r2SCAN ΔSCF on r2SCAN+rVV10 geometries run on hydroxylated monoclinic HfO2(-111), with 2.3 terminal OH and 2.3 bridging OH per nm², surface Hf atom (bonded to 6 O, and to Cl of the adsorbate; 1.8 Å below the adsorbate-free surface's top heavy atom; one of 2 alike) beside intact adsorbed SiMeCl3, coverage 0.76 per nm² (remark: its lab check passed, but had no case like this; its calibration, in a metal, may not carry over; at best metastable, as a reacted form is lower; less sure for a transition metal in a compound) finished: binding energy Eb of the hafnium 4f7/2 level with respect to the vacuum level of the surface without adsorbates (calibrated to one measured line) = 21.39 eV